DFT results

1. monoclinic LaBrClI (Pm, monoclinic), 3 + 3 superlattice: HSE average bond length from Br to its 3 closest atoms 3.113 Å, average bond length from Cl to its 3 closest atoms 2.983 Å